Simulation summary

[DFT (r2SCAN)] monoclinic NiHf3Si3 (C2/m, monoclinic), substitutional Fe on the Ni site, 1 of 6 replaced: lattice parameter along the a axis = 9.761 Å, lattice constant b = 3.808 Å, cell parameter along the c axis = 12.74 Å, average nearest-neighbor distance at the 4-coordinate dopant site = 2.301 Å, relative change in volume per atom = -0.049 %
[DFT (r2SCAN)] monoclinic Cs4HClBr2 (P2/m, monoclinic), substitutional I on the Cl site, 1 of 4 replaced: lattice parameter along the a axis = 8.716 Å, lattice constant b = 5.027 Å, cell parameter along the c axis = 8.737 Å, average nearest-neighbor distance at the 6-coordinate dopant site = 3.703 Å, relative change in volume per atom = 2.962 %